Simulation summary

Compound  Case  Method  Remark  Result
Ir(111)-(2×2) with 0.25 ML of O in fcc sites  C atom (bonded to 3 H and N; C-N 1.40 Å; one of 2 alike) of intact adsorbed SiMe2(NMe2)2, coverage 0.98 per nm²  RPBE ΔSCF on r²SCAN+rVV10 geometries  its lab check passed, but had no case like this  core-level C 1s binding energy (from the Fermi level, calibrated to one measured line) 284.75 eV
amorphous SiO2 with 2.1 OSiMe3 and 2.1 OH per nm²  surface C atom (bonded to 3 H, and to O of the adsorbate; 1.9 Å below the adsorbate-free surface's top heavy atom) beside reacted RuO4 (turned into CH3O4Ru (with CH3 from the slab, on Si)), coverage 0.69 per nm²  PBEsol ΔSCF on r²SCAN+rVV10 geometries  its lab check passed, but had no case like this; one small patch, and a learned potential made the glass; the surface is metastable, as it has a lower form; other products may be lower  core-level C 1s binding energy (from the vacuum level of the adsorbate-free surface, calibrated to one measured line) 290.52 eV